{"formula": "α-cristobalite SiO2(101) with single silanols (one OH per surface Si) at 4.9 per nm²", "case": "reaction O-La(iPrCp)2* + O3 → O-La(iPrCp)(iPrCpO3)* (oxidant's insertion; following O-H* + La(iPrCp)3 → O-La(iPrCp)2* + iPrCpH; the grafted La is bonded to two O and two OH of the surface), periodic surface cell, 1.63 nm²", "xc": "transition-state theory on rev-vdW-DF2//r²SCAN+rVV10", "remark": "not checked against measurements; a barrierless path may exist; a higher saddle may lie on the way; an electron probably moves on adsorption; one determinant describes ozone poorly; the reference surface relaxed to a lower form; the surface has already gained unpaired spins", "log10 of the rate constant of crossing the barrier in s⁻¹ (from the adsorbed state, 100 °C)": 1.1, "log10 of the rate constant of crossing the barrier in s⁻¹ (from the adsorbed state, 200 °C)": 3.4, "log10 of the rate constant of crossing the barrier in s⁻¹ (from the adsorbed state, 300 °C)": 4.8, "log10 of the rate constant of crossing the barrier in s⁻¹ (from the adsorbed state, 400 °C)": 5.9}